When O interstitial defect in a low-density amorphous InGaZnO4 network (5.53 g cm⁻³) (at a site where it rests at charge 0 as a peroxide ion, with O bonded to Ga at 1.86 Å, and O bonded to Zn at 2.12 Å, Zn at 2.14 Å, In at 2.22 Å) is calculated with DD-PBE0 (remark: a learned potential made the glass; not checked against measurements, and a related check on crystals missed; a single hole may be bound too weakly; one site in one model), the E_CBM - E(0/−1) is 0.40 eV, the E_CBM - E(−1/−2) is 1.85 eV, the E(0/−1) - E_VBM is 3.32 eV and the E(−1/−2) - E_VBM is 1.87 eV.